hexagonal Ni3N (#182), C-on-N substitution (C_N), 1 out of 6 by DFT (r2SCAN) → density of electronic states g(E) within roughly 0.4 eV on either side of the Fermi level 0.675 states/eV per atom
tetragonal Ca8As5Se (#82) by BLYP → density of electronic states g(E) within roughly 0.4 eV on either side of the Fermi level 0.514 states/eV per atom
tetragonal BaAu2GaAl (#119), neutral H interstitial (H_i), 25-atom supercell by hybrid DFT (HSE06) → density of electronic states g(E) within roughly 0.4 eV on either side of the Fermi level 0.408 states/eV per atom
C14 HfFe2 (P63/mmc), Ti substituting for Hf, 1 in 12 by DFT (r2SCAN) (remark: doubtful) → density of electronic states g(E) within roughly 0.4 eV on either side of the Fermi level 0.526 states/eV per atom, near-EF spin polarization -3.94 %, total spin magnetic moment of the cell 41.56 μB, maximum local spin moment 2.324 μB
monoclinic NbW3S7Se (#8) by rVV10 → density of electronic states g(E) within roughly 0.4 eV on either side of the Fermi level 0.309 states/eV per atom
trigonal Zr6RuTe2 (#157), P-on-Te substitution (P_Te), 1 out of 6 by hybrid DFT (HSE06) → density of electronic states g(E) within roughly 0.4 eV on either side of the Fermi level 0.528 states/eV per atom
orthorhombic ZrTiMo2Ge2 (#31) by rVV10 → density of electronic states g(E) within roughly 0.4 eV on either side of the Fermi level 0.536 states/eV per atom
orthorhombic ZrPtGa2 (#62) by DFT (PBEsol) → density of electronic states g(E) within roughly 0.4 eV on either side of the Fermi level 0.255 states/eV per atom